Compound & System & Method & Remark & Result \\
\hline
the gas-phase reaction ZnCl(NEtMe) → ZnCl(NHMe) + C2H4 & - & ωB97M-V//PBE0-D3(BJ) & not checked against measurements & single-step enthalpy barrier at 298 K 275.1 kJ mol⁻¹; ΔG^‡ for one step at 298 K, 1 bar 277 kJ mol⁻¹; ΔG^‡ for one step at 500 K, 1 bar 277 kJ mol⁻¹; ΔG^‡ for one step at 700 K, 1 bar 277 kJ mol⁻¹ \\
the gas-phase reaction Mo(cyclo[CH2CHCHCHCHCHCH])(CO)2 + cyclo[NHSiH2NHSiH2] → MoH(cyclo[CH2CHCHCHCHCHCH])(cyclo[NSiH2NHSiH2])(CO)2 & second reactant: a molecular model of a silazane ring of two Si; surface modeled: silicon nitride & PBE0-D3(BJ)//ωB97X-D3(BJ) & not checked against measurements; a structure keeps a stray imaginary mode & singlet TS enthalpy relative to isolated reactants (T = 298 K) -4.6 kJ mol⁻¹ \\
the gas-phase ligand exchange SiH2I2 + AlCl3 → SiHClI2 + AlHCl2 & - & PBE0-D3(BJ)//ωB97X-D3(BJ) & not checked against measurements; the saddle lies below the separated products & singlet TS enthalpy relative to isolated reactants (T = 298 K) 48.2 kJ mol⁻¹ \\
gas-phase reaction As(OtBu)3 → As(OH)(OtBu)2 + Me2C=CH2 & - & r2SCAN-D4//PBE0-D3(BJ) & not checked against measurements & single-step enthalpy barrier at 298 K 192.9 kJ mol⁻¹ \\
gas-phase ligand-exchange reaction AlCl3 + Si2H6 → AlHCl2 + SiH3SiH2Cl & - & PBE0-D3(BJ)//ωB97X-D3(BJ) & not checked against measurements; the saddle lies below the separated products & singlet TS enthalpy relative to isolated reactants (T = 298 K) 49.3 kJ mol⁻¹ \\
AlH(CH3)2 + CH3 → AlH(CH2)(CH3) + CH4 (abstraction, gas phase) & - & r2SCAN-D4//ωB97X-D3(BJ) & the same calculation in ωB97M-V missed its lab check on activation energies & enthalpy barrier at 298 K with respect to the free reactants on the doublet potential energy surface 30.1 kJ mol⁻¹ \\
gas-phase ligand-exchange reaction WCl5 + SiH2Cl2 → WHCl4 + SiHCl3 & - & PBE0-D3(BJ)//ωB97X-D3(BJ) & not checked against measurements; strong spin-orbit coupling is left out & enthalpy barrier at 298 K with respect to the free reactants on the doublet potential energy surface 44.1 kJ mol⁻¹ \\
gas-phase reaction SiH2(NHtBu)2 → Si(NHtBu)2 + H2 & - & ωB97M(2)//PBE0-D3(BJ) & the same calculation in ωB97M-V missed its lab check & single-step enthalpy barrier at 298 K 300.1 kJ mol⁻¹ \\